Within LAK on r2SCAN geometries, a Ga atom (bonded to 4 O; 3.85 Å from the defect) at an O vacancy holding one H (charge -1; as H on metal; the missing O was bonded to 2 In and 1 Ga; nearest metals Ga at 1.5 Å, In at 1.8 Å, In at 2.3 Å, Zn at 3.1 Å and Zn at 3.2 Å) in non-crystalline InGaZnO4 formed by cooling at 3 kelvin per picosecond (remark: such values missed their lab check; a learned potential made the glass; it may ionize in a larger cell; metals trap two of the electrons, and in HSE06 such forms are almost never as stable as charge +1) is found to have a ⁷¹Ga C_Q of 23.2 MHz.